Calculated properties

## [MoO$_{2}$F$_{2}$(H$_{2}$O)$_{2}$] in water, oct., spin mult. 1
B3LYP-D4/C-PCM with 12 explicit outer waters results
mean bond length from Mo to F: 1.903 Å
mean bond length from Mo to oxo: 1.702 Å
mean bond length from Mo to water: 2.289 Å
number of hydrogen bonds donated to the outer waters: 4
number of hydrogen bonds accepted from the outer waters: 4